* CsIn2NpI6 in R3: r2SCAN+rVV10 hole effective mass in the ab plane 0.67 m₀, hole effective mass along the c axis 0.90 m₀
* Rb2CeZn3F12 in R-3m: r2SCAN hole effective mass in the ab plane 0.96 m₀
* TlHgScBr6 in P312: r2SCAN+rVV10 hole effective mass in the ab plane 1.3 m₀, hole effective mass along the c axis 0.81 m₀
* NaZnGaF6 in P-31c: r2SCAN hole effective mass in the ab plane 17 m₀